Within RPBE on r2SCAN+rVV10 geometries, single V atom on free-standing monolayer 1H-WSe2 with one Se of the top layer substituted by O (remark: not checked against measurements; the path crosses beside the opening; assumes that the spin changes freely; a lower state that displaces an atom of the sheet isn't counted) is found to have a barrier to pass through the sheet from its deepest site of 1.50 eV.
Within r2SCAN with half a core hole, an O atom (neighbours Ga at 1.87 Å (which has 4 O), Ga at 1.93 Å (3 O), Zn at 2.10 Å (4 O); 2.94 Å from the defect) at an O vacancy (charge 0; the missing O was bonded to 2 Ga and 1 Zn; nearest metals Ga at 1.2 Å, Ga at 1.6 Å, Zn at 2.1 Å, Zn at 2.8 Å and Ga at 3.2 Å) in a-GaZnO (Ga:Zn = 1:1) (remark: such values missed their lab check; a learned potential made the glass) is found to have a shift of the onset of the O K-edge absorption (relative to the same atom without the defect) of -0.54 eV and a shift of the centroid of the O K-edge absorption (relative to the same atom without the defect) of -0.01 eV.
AlBr2(ads) → AlBr(ads) + Br(ads) on the Mo(110) surface was studied in harmonic transition-state theory on rev-vdW-DF2 (remark: this method missed its lab check on barriers; no saddle, as the path falls straight to the products), where its log10 of the forward rate constant in s⁻¹ (200 °C) equals 12.6, its log10 of the forward rate constant in s⁻¹ (300 °C) equals 12.5, its log10 of the forward rate constant in s⁻¹ (400 °C) equals 12.5 and its log10 of the backward rate constant in s⁻¹ (300 °C, per site at unit coverages) equals 6.0.
Within r2SCAN-D4//ωB97X-D3(BJ), the gas-phase dissociation La(NH2)(OEt)2 → La(OEt)2 + NH2 (remark: not checked against measurements) is found to have a bond dissociation energy at 0 K of 3.62 eV.
Within r2SCAN, an O atom (bonded to 3 Ga; 2.80 Å from the defect) at interstitial H (charge -1; as a hydroxyl; nearest metals Ga at 2.3 Å, Ga at 2.5 Å, Ga at 2.5 Å, Ga at 2.6 Å and Ga at 2.7 Å) in amorphous InGaZnO_x (In/Ga/Zn molar ratio 1/4/1) (remark: not checked against measurements; a learned potential made the glass; it may ionize in a larger cell; metals trap two of the electrons, and in HSE06 such forms are almost never as stable as charge +1; without the cell's charged background, about 0.2 eV higher per unit of positive charge; with the core hole its sign may differ) is found to have an initial-state O 1s binding-energy shift (relative to its element's mean in the defect-free film) of 0.19 eV and an initial-state O 1s binding-energy shift (relative to the same atom without the defect) of 0.11 eV.
a Si dangling bond (backed by two Si and one O) near the interface of HfO2 on Si(001) (0.4 Å into the Si from interface 1, the upper (001) face of Si against HfO2, total charge 0, reaction: Si-H + NH3 → Si-NH2 + H2) was studied in RPBE (remark: one path at one site in one model; not checked against measurements), where its energy of the initial state relative to the neutral passivated site alone and NH3 in the gas equals 1.03 eV and its energy of the transition state relative to the neutral passivated site alone and NH3 in the gas equals 2.33 eV.
Mg on Si's site next to P on Si's site in 4H-SiC (space group P63mc) (in its lowest form at each charge) was studied in HSE06 (remark: not checked against measurements), where its relaxation volume (charge -1, Fermi level at the valence band top) equals 4.9 Å³, its relaxation volume (charge -1, Fermi level at the conduction band bottom) equals 4.5 Å³, its slope of the formation energy with tensile biaxial strain in the (001) plane (charge -1, Fermi level at the valence band top) equals -119 meV/%, its slope of the formation energy with tensile strain under uniaxial stress along [100] (charge -1, Fermi level at the valence band top, minimum over orientations) equals -61 meV/% and its slope of the formation energy with tensile strain under uniaxial stress along [100] (charge -1, Fermi level at the valence band top, maximum over orientations) equals -40 meV/%.
Within r2SCAN, a Zn atom (bonded to 4 O; 3.63 Å from the defect) at interstitial H (charge -1; as a hydroxyl; nearest metals Zn at 2.5 Å, In at 2.8 Å, In at 3.0 Å, In at 3.1 Å and Zn at 3.2 Å) in amorphous InGaZnO_x (In/Ga/Zn molar ratio 2/1/2) (remark: such values missed their lab check; a learned potential made the glass; metals trap two of the electrons, and in HSE06 such forms are almost never as stable as charge +1) is found to have a quadrupole coupling C_Q of ⁶⁷Zn of -16.7 MHz and a field-gradient asymmetry η of 0.53.
The reaction N2H4(g) → NH2* + NH2* (dissociative adsorption; NH2 goes to the In adatom and NH2 to the N rest atom) at an adatom and the nearest rest atom (bare In and bare N) on 2×2 In adatom structure of clean InN(000-1) (1.30 nm² supercell) was studied in r2SCAN+rVV10 (remark: this method missed its lab check on barriers), where its activation barrier (from the adsorbed state) equals 1.24 eV, its transition-state energy (relative to the separated reactants) equals -0.28 eV and its reverse barrier equals 2.13 eV.
Within rev-vdW-DF2, MoP(PF3)3 adsorbed on Mo/N-terminated β-Mo2N(001) (remark: some starts fell apart, so it may be short-lived) is found to have a shortest bond from adsorbate Mo to surface N of 2.07 Å, a shortest bond from adsorbate Mo to surface Mo of 2.89 Å, a shortest bond from adsorbate P to surface Mo of 2.50 Å, a longest Mo-P bond length within the adsorbate of 2.65 Å and a longest F-P bond length within the adsorbate of 1.63 Å.
the reaction cyclo[CCHCH2CH2CHCHCH2CH]* → cyclo[CCH2CH2CHCCHCH2CH]* + H* on Pt(111) was studied in rev-vdW-DF2, where its C-H distance in the transition state (breaking bond) equals 1.50 Å, its magnitude of the transition state's imaginary frequency (rigid slab) equals 721 cm-1, its net Bader charge on the adsorbate in the transition state equals 0.04 e and its zero-point correction to the forward barrier equals -0.18 eV.
An ordered monolayer of the carboxylic acid C13H23F3O2 (R-COOH → RCOO* + ½ H2, R = 12,12,12-trifluorododecyl) on pristine Co(0001) was studied in BEEF-vdW on rev-vdW-DF2 geometries (remark: this kind of calculation missed its lab check), where its packing density with the lowest energy per molecule (out of 3.17, 3.81 and 4.76) equals 3.81 molecules/nm².
Within r2SCAN+rVV10, (001)-oriented polar orthorhombic Hf0.5Zr0.5O2 (space group Pca2_1) between short-circuited titanium-terminated TiN(111) electrodes (8 cation planes thick, ordered alloy, rock-salt TiN strained to fit the film, abrupt single-domain model, polarization counted from cubic fluorite, with Nb in place of all the outermost cations and 1/2 O added for each outermost cation at its top interface, polarized toward the top interface, planes counted from the interface that the polarization points away from) (remark: not checked against measurements) is found to have a mean cation Bader charge in cation plane 1 of 2.21 e, a mean cation Bader charge in cation plane 2 of 2.67 e, a mean cation Bader charge in cation plane 3 of 2.67 e, a mean cation Bader charge in cation plane 4 of 2.67 e, a mean cation Bader charge in cation plane 5 of 2.67 e and a mean cation Bader charge in cation plane 6 of 2.67 e.
Within r2SCAN, an In atom (bonded to 7 O; to 6 O without the defect; 3.79 Å from the defect) at an O vacancy holding one H (charge -1; as H on metal; the missing O was bonded to 2 In and 2 Ga; nearest metals Ga at 1.8 Å, In at 2.3 Å, In at 2.6 Å, Ga at 3.4 Å and Ga at 3.5 Å) in amorphous In-Ga oxide (In:Ga = 3:1) (remark: such values missed their lab check, which had only other elements; a learned potential made the glass; the structure isn't a minimum in HSE06; it may ionize in a larger cell; metals trap two of the electrons, and in HSE06 such forms are almost never as stable as charge +1; includes a lasting rearrangement of the glass) is found to have a quadrupole coupling C_Q of ¹¹⁵In of -301 MHz and a field-gradient asymmetry η of 0.31.
Within r2SCAN+rVV10, a single Au adatom at an A step (with a square microfacet) of Mg(0001) (remark: this method missed its lab check on barriers; the adatom is metastable, as it's lower once it enters or rearranges the surface) is found to have a hopping barrier on the upper terrace of 0.042 eV, a hopping barrier along the step's foot of 0.582 eV, a barrier for descending the step by a hop, from its upper edge of 0.325 eV, a Ehrlich-Schwoebel barrier by a hop (descent saddle less terrace saddle) of 0.195 eV, a barrier for descending the step by exchange, from its upper edge of 0.012 eV and a Ehrlich-Schwoebel barrier by exchange (descent saddle less terrace saddle) of -0.119 eV.
Within optB88-vdW//rev-vdW-DF2, atomic F adsorbed on Ru/Si-terminated CsCl-type RuSi(110) precovered with 4.1 F per nm² (supercell area of 0.97 nm²) (remark: the same calculation in rev-vdW-DF2 missed its lab check on clean surfaces) is found to have an adsorption energy (negative if bound) of -4.58 eV and a change in adsorption energy from the clean surface (positive if weaker) of 0.22 eV.
Within r2SCAN+rVV10, a lone tungsten atom on copper (100) carrying 25% of a monolayer of carbon (remark: functionals disagree on its spin; the added element's arrangement is assumed) is found to have a distance to the nearest C atom (at the easiest hop's saddle) of 1.84 Å, a height above the clean surface's outermost atom (at the easiest hop's saddle) of 1.52 Å, a Bader charge (at the easiest hop's saddle) of 0.69 e and a magnitude of its Hirshfeld spin moment (at the easiest hop's saddle) of 2.03 μB.
an Au atom dissolved interstitially in amorphous Si3N4 (charge state +2, ground-state site in each structural model, averaged over models) was studied in r2SCAN (remark: this method missed its lab check; a learned potential made the glass; charge or spin leaves the guest in some cells; the guest binds to a flaw of the glass in some cells), where its distance from Au to its nearest atom equals 2.04 Å.
Within HSE06 (partly with r2SCAN force constants) + T-matrix and Boltzmann transport, a Cr_Ga center in zinc blende GaP (q = -1, S = 4/2, without phonon–carrier scattering, n_def = 1×10²⁰ cm⁻³) (remark: the same calculation in r2SCAN missed its lab check on dopants that give free carriers; leaves out scattering by the defect's spin or reorientation; rough, as its electronic state depends on the k-points) is found to have a mean phonon-defect scattering rate from the mass change alone (0.5 THz) of 0.00057 ns⁻¹, a mean phonon-defect scattering rate from the mass change alone (1 THz) of 0.010 ns⁻¹, a mean phonon-defect scattering rate from the mass change alone (1.5 THz) of 0.060 ns⁻¹, a mean phonon-defect scattering rate from the mass change alone (2 THz) of 0.26 ns⁻¹ and a mean phonon-defect scattering rate from the mass change alone (3 THz) of 3.7 ns⁻¹.
CHCNH adsorbed on the Co/Si termination of CoSi2(110) was studied in rev-vdW-DF2, where its net Bader charge on the adsorbate equals -1.31 e, its work function change on adsorption (one adsorbate per 1.21 nm²) equals -0.53 eV and its highest harmonic wavenumber of the adsorbate equals 3348 cm-1.
Within binary-encounter-Bethe (BEB) theory on G0W0 levels//ωB97X-D3(BJ), gaseous As(NH2)3 (name: triaminoarsine) (remark: this method missed its lab check) is found to have a peak total electron-impact ionization cross section of 12.6 Å².
Within r2SCAN+rVV10 with HSE06 band edges, a Mo_i center in tetragonal ordered Mg0.5Zn0.5Se (space group #115) (ordered alloy) (remark: a lower state may be missing) is found to have a highest stable charge of 3 e and a lowest stable charge of -1 e.
Within ωB97X-D3(BJ), the gas-phase insertion Ti(CH3)2Cp2 + SiCl2 → Ti(SiCl2CH3)(CH3)Cp2 is found to have a Ti-C distance (reacting bond in the first reactant) of 2.14 Å, a Ti-C Mayer bond order (reacting bond in the first reactant) of 1.11 and a Hirshfeld charge on the Ti in the first reactant of 0.34 e.
Within HSE06+D3(BJ), the oxygen vacancy with an added hydrogen atom near the interface of amorphous HfO2 deposited on monolayer WS2 (1.1 angstroms inside the HfO2 (amorphous) from interface 1) (remark: one site in one model; the passivant doesn't stay bonded at the defect) is found to have a net spin moment (charge state +3) of 0.00 μB, a length of the H atom's shortest bond, to O (charge state +3) of 1.006 Å and an intrinsic atomic orbital (IAO) charge of the H atom (charge state +3) of 0.37 e.